DFT (PBE) predicts that Si2CSn (Pmm2) (external pressure of 5 GPa) has a density of states within about 0.2 eV of the Fermi level of 0.236 states/eV per atom and a mean Fermi velocity of 8.879 10⁵ m/s.